Simulation summary

r2SCAN+D3(BJ)-ATM gives neutral interstitial Cs in cesium hexachloroselenate (Cs₂SeCl₆) (Fm-3m) (36-atom cell, from the pure elements) (remark: doubtful: it includes the strain energy of another functional's geometry) a defect formation energy of -1.01 eV.

SevenNet-l3i5 (machine-learned potential) gives a neutral missing Sc atom (13-fold site) in Sc₄CSe₃ (Cmmm) (32-atom cell, from the pure elements) a defect formation energy of 2.78 eV.

DFT-r2SCAN gives a neutral N vacancy (next to 2 Ti and 4 W) in Ti2TaW3N6 (Pmm2) (24-atom cell, from the pure elements) a defect formation energy of 3.47 eV.

r2SCAN+D3(BJ) gives a neutral missing Zn atom (6-fold site) in MgZn₃Sn₂O₈ (Imm2) (28-atom cell, from the pure elements) a defect formation energy of 5.98 eV.